Simulation summary

SnMnTe₂ [R3̄m, No. 166] by HSE06 => calculated band gap 0.00 eV
NpPuO6 [P-1] by HSE06 => calculated band gap 2.40 eV
BiSrBa₂Na₃Sb₂ [Amm2, No. 38] by HSE06 => calculated band gap 1.35 eV
VAgCs₂Br₆ [Fm3̄m, No. 225] by HSE06 => calculated band gap 2.51 eV